First-principles data

Within HSE06, substitutional Ge on the N site (site 2 of 3) in Ba₂VN₃ (Cmce, orthorhombic) (1 out of 12) is found to have a substitution energy of 3.1 eV. Within r2SCAN, a neutral Br-on-Pd antisite in Tl2PdBr4 (P4/mmm) (28-atom cell, from the pure elements) is found to have a defect formation energy of 1.9 eV. Within PBEsol, the neutral La vacancy (next to 3 P and 3 Te) in La₈P₃NTe₄ (R3̄m, rhombohedral) (32-atom supercell, elemental reference states) is found to have a defect formation energy of 4.0 eV. Within r²SCAN+rVV10, rock salt yttrium nitride is found to have a calculated widest gap near the Fermi level of 0.544 eV and a calculated gap between filled and empty levels of 0.544 eV. Experimentally, it has a band gap of 1.5 eV. A freestanding sheet of SiBiTe₃ (R3̄, rhombohedral) (3-layer) was studied in HSE06+D3, where its ionization energy equals 5.4 eV. Within DSH, substitutional Cl on the Se site (site 2 of 3) in InGa₃TeSe₃ (P3m1, trigonal) (1 out of 12) (remark: doubtful) is found to have a calculated widest gap near the Fermi level of 0.497 eV, a net spin moment of the cell of 0.000 μB and a largest spin moment on one atom of 0.000 μB. Substitutional Bi on the Sn site in CrSnO₂ (P6₃/mmc, hexagonal) (1 out of 8) was studied in rev-vdW-DF2, where its density of states within about 0.4 eV of the Fermi level equals 0.162 states/eV per atom, its spin polarisation near the Fermi level equals 28.37 %, its net spin moment of the cell equals 23.62 μB and its largest spin moment on one atom equals 2.869 μB. Within HSE06+D3(BJ), CdI2-type silicon disulfide is found to have a calculated band gap of 2.2 eV. Within PBEsol, the (110) surface of ScMnRh₂ (Fm3̄m, cubic) (4.4 Å thick film) is found to have a net moment of 1.0 μB/atom. Within PBEsol, a neutral As-on-Pd antisite defect (site 2 of 3) in La₂Pd₄GaAs₃ (P4̄m2, tetragonal) (cell size N_atoms = 30) is found to have a density of states within about 0.4 eV of the Fermi level of 0.425 states/eV per atom. Within HSE06, Ga₅P₄As (I4̄m2, tetragonal) is found to have a volume of 21 Å³/atom. Within rVV10, a freestanding sheet of HfZrSe₂Te₂ (Pm, monoclinic) (2-layer) is found to have a density of states within about 0.2 eV of the Fermi level of 0.183 states/eV per atom. Within optPBE-vdW, the (11-20) surface of FrZnBi (P-6m2) (4.7 Å film) is found to have an electron affinity of 2.5 eV. Within HSE06, MgSc₂In (C2/m, monoclinic) is found to have a calculated band gap of 0.0 eV. Within HSE06, UPt (R-3m) is found to have a calculated band gap of 0.0 eV. Measurements on UPt (phase not stated) find a band gap of 0 eV (a metal, no gap). Within PET-OMat-S (machine-learned potential), In₄AlBP₄As₂ (P1, triclinic) is found to have a longitudinal speed of sound in a polycrystal of 4.990 km/s, a transverse speed of sound in a polycrystal of 2.813 km/s and an elastic Debye temperature of 326.5 K. Within AM05, substitutional P on the Pb site in B1 lead selenide (1 out of 16) (remark: doubtful: it includes the strain energy of another functional's geometry) is found to have a substitution energy of 2.6 eV. Within r2SCAN, the (010) surface of BaBi₂O₆ (Fddd, orthorhombic) (8.1 Å thick film) is found to have an ionization energy of 6.7 eV. Within HSE06, Sc₅ZrRh₆ (C2/m, monoclinic) is found to have a density of states within about 0.4 eV of the Fermi level of 0.382 states/eV per atom. A (112̄0) thin film of HgZn₂S₃ (approximately 8 Å thick, indexed in the ordered unit cell, with Se on the outermost S sites) was studied in r2SCAN, where its ionization energy equals 6.0 eV. Within r2SCAN, the (111) surface of NbRh₃ (Pm3̄m, cubic) (6.7 Å thick film) is found to have a mean distance to the nearest neighbour of 2.664 Å, a distance between the film's outermost nuclei of 4.340 Å and a shortest distance between two atoms of 2.660 Å. The (112̄0) surface of YAgS₂ (P3m1, trigonal) (8.0 Å thick film) was studied in HISS, where its calculated band gap equals 3.8 eV. A neutral Te interstitial in SrPbTeO6 (P312) (27-atom cell, from the pure elements) was studied in LAK (remark: doubtful: it includes the strain energy of another functional's geometry), where its defect formation energy equals 2.3 eV. A neutral H interstitial in Zn5S4Te (I-4) (30-atom cell) was studied in HSEsol (remark: doubtful), where its calculated widest gap near the Fermi level equals 1.277 eV. Within LDA, Sc₃SiSe₂ (Immm, orthorhombic) (remark: doubtful: it includes the strain energy of another functional's geometry) is found to have an energy of formation of -1.4 eV/atom. Within r2SCAN, the (112̄0) surface of CdHg₂ZnS₄ (P3m1, trigonal) (6.1 Å thick film) is found to have an ionization energy of 6.1 eV. Within LDA, substitutional Si on the Sb site (site 1 of 2) in antimony sulfide (P2₁/c, monoclinic) (1 out of 16) is found to have a calculated gap between filled and empty levels of 0.360 eV. Within PBEsol, a neutral Ge-on-Se antisite defect (site 1 of 8) in SnGeSe₂ (Cm, monoclinic) (cell size N_atoms = 48) is found to have a mean outward shift of the defect site's first shell of neighbours of -0.137 Å and a largest shift of a host atom of 0.186 Å. YNiCu (Pmma, orthorhombic) was studied in MACE-MPA-0 (machine-learned potential), where its lowest optical phonon at the zone centre (negative if imaginary) equals 84.38 cm⁻¹. S substituting for O in Sr2GaTaO6 (Fm-3m) (1 in 18) was studied in WC (remark: doubtful: it includes the strain energy of another functional's geometry), where its substitution energy equals 4.5 eV. A (110) thin film of RuPtP (~8 Å thick, outermost Pt replaced by Ir) was studied in PBEsol, where its mean distance to the nearest neighbour equals 2.347 Å, its height between the outermost atoms equals 5.843 Å and its distance from a replaced site to the nearest atom of the rest of the film equals 2.314 Å. Within r²SCAN+D3(BJ)-ATM, substitutional C on the N site in HfTiN (P3m1, trigonal) (1 out of 9) is found to have a density of states within about 0.4 eV of the Fermi level of 0.697 states/eV per atom.